| crystal | space group | system | method | remark | result |
|---|---|---|---|---|---|
| K3Co2F7 | C2 | (010) surface, ending in K3Co2F7 over K3Co2F7 | r²SCAN+U | - | magnetic moment within the atomic spheres of the uppermost Co atoms 2.58 μB |
| monoclinic MgGa4O7 | C2/c | oxygen vacancy, atomic position 4e: 0, 0.45, 0.25 | DD-RSH-CAM | further charges may be stable | (+2/0) transition level above the valence band 4.50 eV; (+2/0) transition level below the conduction band 1.99 eV |
| monoclinic C8H14N2O9Sr | C2/c | (110) slab, terminated by half a layer of O over HN | r²SCAN+rVV10 | - | computed band gap energy at the crystal face 3.74 eV |
| rhombohedral Ba6Ni5O15 | R32 | (11-20) slab, terminated by 3 Ba over 3 O, from the bulk band edges | r²SCAN+U | - | IP 3.67 eV |